DFT results

According to r²SCAN, LaRh3Bi in Imma has a ħω_p (intraband, unscreened) of 3.53 eV, a minimum Drude plasma frequency over polarization directions of 3.06 eV, a lowest-energy plasmon of 11.90 eV, a plasmonic quality factor −ε1/ε2 at 633 nm of 0.21, a percentage of solar radiation absorbed by an opaque slab of 40 % and a luminous transmittance T_lum for a 10 nm thin film of 24 %.
At the r²SCAN level, monoclinic La5Ni5Cu2 in C2/m shows a ħω_p (intraband, unscreened) of 2.70 eV, a minimum Drude plasma frequency over polarization directions of 2.19 eV, a lowest-energy plasmon of 11.37 eV, a plasmonic quality factor −ε1/ε2 at 633 nm of 0.12, a percentage of solar radiation absorbed by an opaque slab of 40 % and a luminous transmittance T_lum for a 10 nm thin film of 22 %.
At the r²SCAN level, trigonal TiV3C2As2 in P3m1 shows a ħω_p (intraband, unscreened) of 3.18 eV, a minimum Drude plasma frequency over polarization directions of 3.08 eV, a lowest-energy plasmon of 22.04 eV, a plasmonic quality factor −ε1/ε2 at 633 nm of 0.07, a percentage of solar radiation absorbed by an opaque slab of 43 % and a luminous transmittance T_lum for a 10 nm thin film of 27 %.
According to r²SCAN, rhombohedral Ti2GaC in R3m has a ħω_p (intraband, unscreened) of 3.76 eV, a minimum Drude plasma frequency over polarization directions of 1.44 eV, a lowest-energy plasmon of 16.24 eV, a percentage of solar radiation absorbed by an opaque slab of 48 %, a luminous transmittance T_lum for a 10 nm thin film of 27 % and a hyperbolic spectral bandwidth Δ(ħω) of 0.03 eV.
At the r²SCAN level, monoclinic Mg4RhGa in C2/c shows a ħω_p (intraband, unscreened) of 3.80 eV, a minimum Drude plasma frequency over polarization directions of 3.25 eV, a lowest-energy plasmon of 11.15 eV, a plasmonic quality factor −ε1/ε2 at 633 nm of 0.85, a percentage of solar radiation absorbed by an opaque slab of 27 % and a luminous transmittance T_lum for a 10 nm thin film of 24 %.
According to r²SCAN, tetragonal FeIrAl2 in P4/mmm has a ħω_p (intraband, unscreened) of 3.25 eV, a minimum Drude plasma frequency over polarization directions of 3.06 eV, a lowest-energy plasmon of 22.02 eV, a plasmonic quality factor −ε1/ε2 at 633 nm of 0.00, a percentage of solar radiation absorbed by an opaque slab of 49 % and a luminous transmittance T_lum for a 10 nm thin film of 30 %.
According to r²SCAN, orthorhombic Pd6Pt5In in Cmmm has a ħω_p (intraband, unscreened) of 5.00 eV, a minimum Drude plasma frequency over polarization directions of 4.47 eV, a plasmonic quality factor −ε1/ε2 at 633 nm of 0.90, a percentage of solar radiation absorbed by an opaque slab of 25 %, a luminous transmittance T_lum for a 10 nm thin film of 22 % and a hyperbolic spectral bandwidth Δ(ħω) of 0.00 eV.
According to r²SCAN, Pt2NiIn in P4/mmm has a ħω_p (intraband, unscreened) of 4.74 eV, a minimum Drude plasma frequency over polarization directions of 4.57 eV, a plasmonic quality factor −ε1/ε2 at 633 nm of 0.32, a percentage of solar radiation absorbed by an opaque slab of 36 %, a luminous transmittance T_lum for a 10 nm thin film of 18 % and a hyperbolic spectral bandwidth Δ(ħω) of 0.00 eV.
At the r²SCAN level, orthorhombic ScAg6Al6 in Immm shows a ħω_p (intraband, unscreened) of 3.94 eV, a minimum Drude plasma frequency over polarization directions of 3.53 eV, a lowest-energy plasmon of 11.94 eV, a plasmonic quality factor −ε1/ε2 at 633 nm of 0.28, a percentage of solar radiation absorbed by an opaque slab of 34 % and a luminous transmittance T_lum for a 10 nm thin film of 17 %.
According to r2SCAN+rVV10, monoclinic NbNi2TeSe2 in P21/m has a ħω_p (intraband, unscreened) of 1.84 eV, a minimum Drude plasma frequency over polarization directions of 1.03 eV, a lowest-energy plasmon of 19.20 eV, a percentage of solar radiation absorbed by an opaque slab of 58 %, a luminous transmittance T_lum for a 10 nm thin film of 29 % and a hyperbolic spectral bandwidth Δ(ħω) of 0.00 eV.
At the r²SCAN level, tetragonal LaPd4Ga2 in P42/mnm shows a ħω_p (intraband, unscreened) of 3.96 eV, a minimum Drude plasma frequency over polarization directions of 3.23 eV, a plasmonic quality factor −ε1/ε2 at 633 nm of 0.28, a percentage of solar radiation absorbed by an opaque slab of 39 %, a luminous transmittance T_lum for a 10 nm thin film of 24 % and a hyperbolic spectral bandwidth Δ(ħω) of 0.00 eV.
At the r²SCAN level, rhombohedral Hf4RhIr2 in R-3m shows a ħω_p (intraband, unscreened) of 4.33 eV, a minimum Drude plasma frequency over polarization directions of 4.26 eV, a lowest-energy plasmon of 13.17 eV, a plasmonic quality factor −ε1/ε2 at 633 nm of 0.01, a percentage of solar radiation absorbed by an opaque slab of 48 % and a luminous transmittance T_lum for a 10 nm thin film of 32 %.
According to r²SCAN, Heusler Ni2VGa has a ħω_p (intraband, unscreened) of 3.59 eV, a lowest-energy plasmon of 16.46 eV, a percentage of solar radiation absorbed by an opaque slab of 45 %, a luminous transmittance T_lum for a 10 nm thin film of 14 % and a mean imaginary dielectric constant ε₂ due to interband transitions at wavelengths of 800 to 2500 nm of 29.
At the r²SCAN level, Y2Sc2Si2N in I4/mmm shows a ħω_p (intraband, unscreened) of 2.20 eV, a minimum Drude plasma frequency over polarization directions of 2.06 eV, a lowest-energy plasmon of 14.62 eV, a percentage of solar radiation absorbed by an opaque slab of 55 %, a luminous transmittance T_lum for a 10 nm thin film of 29 % and a hyperbolic spectral bandwidth Δ(ħω) of 0.00 eV.
At the r²SCAN level, tetragonal V2WRh9 in P4/mmm shows a ħω_p (intraband, unscreened) of 5.40 eV, a minimum Drude plasma frequency over polarization directions of 5.20 eV, a lowest-energy plasmon of 9.54 eV, a plasmonic quality factor −ε1/ε2 at 633 nm of 0.01, a percentage of solar radiation absorbed by an opaque slab of 29 % and a luminous transmittance T_lum for a 10 nm thin film of 5 %.
According to r²SCAN, rhombohedral Sc4Pt3Ge in R-3m has a ħω_p (intraband, unscreened) of 4.95 eV, a minimum Drude plasma frequency over polarization directions of 4.30 eV, a lowest-energy plasmon of 12.99 eV, a plasmonic quality factor −ε1/ε2 at 633 nm of 0.24, a percentage of solar radiation absorbed by an opaque slab of 42 % and a luminous transmittance T_lum for a 10 nm thin film of 43 %.
At the r²SCAN level, tetragonal Sc2NiAu3 in P4mm shows a ħω_p (intraband, unscreened) of 4.27 eV, a minimum Drude plasma frequency over polarization directions of 4.19 eV, a lowest-energy plasmon of 11.66 eV, a percentage of solar radiation absorbed by an opaque slab of 51 %, a luminous transmittance T_lum for a 10 nm thin film of 24 % and a hyperbolic spectral bandwidth Δ(ħω) of 0.00 eV.
According to r²SCAN, tetragonal Nb4NiGa in P4/mcc has a ħω_p (intraband, unscreened) of 2.48 eV, a minimum Drude plasma frequency over polarization directions of 2.25 eV, a lowest-energy plasmon of 18.77 eV, a plasmonic quality factor −ε1/ε2 at 633 nm of 0.08, a percentage of solar radiation absorbed by an opaque slab of 39 % and a luminous transmittance T_lum for a 10 nm thin film of 18 %.
At the r2SCAN+rVV10 level, rhombohedral PtIrTe3 in R-3m shows a ħω_p (intraband, unscreened) of 4.60 eV, a minimum Drude plasma frequency over polarization directions of 3.18 eV, a lowest-energy plasmon of 19.82 eV, a plasmonic quality factor −ε1/ε2 at 633 nm of 0.01, a percentage of solar radiation absorbed by an opaque slab of 42 % and a luminous transmittance T_lum for a 10 nm thin film of 28 %.
At the r²SCAN level, cubic CaPd4Bi in F-43m shows a ħω_p (intraband, unscreened) of 3.64 eV, a lowest-energy plasmon of 9.30 eV, a plasmonic quality factor −ε1/ε2 at 633 nm of 0.30, a percentage of solar radiation absorbed by an opaque slab of 39 %, a luminous transmittance T_lum for a 10 nm thin film of 27 % and a mean imaginary dielectric constant ε₂ due to interband transitions at wavelengths of 800 to 2500 nm of 40.
According to r²SCAN, PdPt2Sn4 in R-3m has a ħω_p (intraband, unscreened) of 6.21 eV, a minimum Drude plasma frequency over polarization directions of 4.41 eV, a lowest-energy plasmon of 14.64 eV, a plasmonic quality factor −ε1/ε2 at 633 nm of 0.29, a percentage of solar radiation absorbed by an opaque slab of 35 % and a luminous transmittance T_lum for a 10 nm thin film of 27 %.
According to r²SCAN, Mo2Rh3Pt3 in P-6m2 has a ħω_p (intraband, unscreened) of 3.63 eV, a minimum Drude plasma frequency over polarization directions of 3.28 eV, a percentage of solar radiation absorbed by an opaque slab of 33 %, a luminous transmittance T_lum for a 10 nm thin film of 8 %, a hyperbolic spectral bandwidth Δ(ħω) of 0.00 eV and a mean imaginary dielectric constant ε₂ due to interband transitions at wavelengths of 800 to 2500 nm of 59.
According to r2SCAN+rVV10, orthorhombic In3Se in Imm2 has a ħω_p (intraband, unscreened) of 5.50 eV, a minimum Drude plasma frequency over polarization directions of 4.20 eV, a lowest-energy plasmon of 12.31 eV, a percentage of solar radiation absorbed by an opaque slab of 38 %, a luminous transmittance T_lum for a 10 nm thin film of 19 % and a hyperbolic spectral bandwidth Δ(ħω) of 0.00 eV.
At the r²SCAN level, monoclinic Ba3Rh2Hg2 in C2/m shows a ħω_p (intraband, unscreened) of 2.20 eV, a minimum Drude plasma frequency over polarization directions of 2.08 eV, a lowest-energy plasmon of 7.25 eV, a percentage of solar radiation absorbed by an opaque slab of 50 %, a luminous transmittance T_lum for a 10 nm thin film of 32 % and a hyperbolic spectral bandwidth Δ(ħω) of 0.00 eV.